Calculated properties

r2SCAN meta-GGA predicts that a (101) thin film of WSi2 (tungsten disilicide) (about 9 Å thick) has a work function of 5.09 eV.
DFT (PBE) gives the (010) surface of CoFe (Cmmm) (4.0 Å film) a work function of 4.76 eV.
DFT-LDA predicts that the (11-20) surface of Si2CGe (P3m1) (5.1 Å film) has a work function of 5.16 eV.
DFT (PBEsol) gives the (0001) surface of Sc-Al compound Sc3Al (P6_3/mmc) (5.0 Å film) a work function of 3.80 eV.